Computed values

Q: What does B3LYP-D4/C-PCM give for the first transition state in the aqueous oxidation of the Si-Sb bond of SiH2(OH)-SbH2 (a cluster model of antimony-doped silicon) by H2O2 (3 further explicit waters, etchant at 1 mol/L, multistep oxidation; at this point: Si-O forms and H transfer)?
A: The Si-Sb distance (bond to the leaving group) is 2.637 Å, the magnitude of the imaginary frequency is 278 cm-1, the Si-O distance (forming bond) is 2.030 Å and the angle between the forming bond and the bond to the leaving group is 83 degrees.